DFT results

LAK on r2SCAN geometries predicts that a Ga atom (bonded to 5 O at 1.89 to 1.96 Å) in amorphous Ga2O3 (defect-free, quenched sample 5) (remark: such values missed their lab check; a learned potential made the glass) has a ⁷¹Ga C_Q of 20.8 MHz.